Simulation summary

At the HSE03 level, triclinic V₄BiAgO₁₂ (P1̄) shows a computed band gap of 2.5 eV. At the PBEsol level, Mo9PtNiCu (P4mm) shows a lattice constant a of 3.875 Å, a lattice constant c of 11.59 Å, a density of 11.27 g/cm³, a mean distance to the nearest neighbour of 2.711 Å, a shortest distance from Cu to its first shell of neighbours of 2.718 Å and a longest distance from Cu to its first shell of neighbours of 2.740 Å. At the BLYP level, cubic Ga₂CrMn (Fm3̄m) shows a net moment of 1.0 μB per atom. At the LAK level, tetragonal ordered In₀.₆Al₀.₄P (I4̄m2) shows a mean electron mass of 0.22 electron masses. At the PBEsol level, hexagonal AlGa₂N₃ (P6₃mc) (-3% biaxial strain in (101̄0), no Poisson relaxation) shows a mean electron mass of 0.24 electron masses. According to GFN1-xTB (tight binding), trigonal Pt₃Ti₂Se₁₀ (P3̄m1) has a volume of 19 Å³ per atom. At the PBEsol level, Nb3CN2 (Immm) (remark: doubtful: it includes the strain energy of another functional's geometry) shows an energy relative to the Pmmn order of -13.03 meV/atom. At the PBEsol level, trigonal K₂As₂SnS₆ (P3̄) shows a lowest optical phonon at the zone centre (negative if imaginary) of 49.33 cm⁻¹, a mean electronic relative permittivity of 6.305 and a long-wavelength refractive index (mean over directions) of 2.511.